Calculated properties

We ran r2SCAN+rVV10 on BaYCl5 [C2/c] and found that its nearest-neighbour Y–Cl distance is 2.58 Å and its nearest-neighbour Ba–Cl distance is 3.09 Å. When Sr3Ca12Mg [P4/mmm] is calculated with r²SCAN, the NN Ca–Ca separation is 3.67 Å, the nearest-neighbour Ca–Mg distance is 3.67 Å and the nearest-neighbour Sr–Ca distance is 4.00 Å.